According to r2SCAN meta-GGA, Pt2Cu3Au3 (P2/c) (2 + 2 superlattice) has a near-Fermi-level density of states (DOS, window half-width ≈ 0.4 eV) of 0.375 states/eV per atom.
At the DFT (PBEsol) level, AgInSeTe (No. 160) shows a near-Fermi-level density of states (DOS, window half-width ≈ 0.4 eV) of 0.291 states/eV per atom.